First-principles data

formula	symmetry	theory	result	experiment
IrMnGe	No. 62	DFT-r2SCAN	density 11.64 g/cm³; energy above competing phases 7 meV/atom; cohesive energy 5.16 eV/atom; states at Fermi level 0.22 per eV per atom	-
Hg2NBr	No. 194	r2SCAN+D4	volume 27.0 Å³/atom	-
LaSr2AsO6	No. 225	r2SCANh	calculated band gap 5.63 eV	-
LuScAl2	Fm-3m	DFT-r2SCAN	formation energy -0.44 eV/atom	-
Mn(HCO3)2	P21/c	r2SCAN+U+rVV10	largest atomic moment 4.23 μB; magnetisation 0.00 T; lead of parallel spins over the best other order -8 meV per magnetic atom	-
La2MnPdO6	P21/c	DFT-r2SCAN	largest atomic moment 2.57 μB; magnetisation 0.00 T; lead of parallel spins over the best other order -2 meV per magnetic atom	-
NaSbSe2	No. 166	r2SCAN+rVV10	density 4.95 g/cm³; energy above competing phases 24 meV/atom; cohesive energy 3.06 eV/atom	NaSbSe2 (β, NaCl type, high-temperature modification, Fm-3m): density 4.68 g/cm³ (directly measured, not X-ray density)
K2H4Si3B2O12	No. 43	r2SCAN+rVV10	calculated band gap 6.13 eV	-
Ga3Co8Mn3Sc10	No. 166	DFT-r2SCAN	formation energy -0.21 eV/atom	-
AgAuGa2O4	R3m	DFT-HSE06	calculated band gap 0.82 eV	-
V2YLaO8	No. 119	DFT-r2SCAN	electronic permittivity by r2SCAN 3.95	-
Sr2CoN2	I4/mmm	DFT-r2SCAN	volume 18.5 Å³/atom	-